DFT results

r2SCAN+U+rVV10 gives Cu5Ga5O10N2 (space group P2/m) a density of 5.29 g cm⁻³.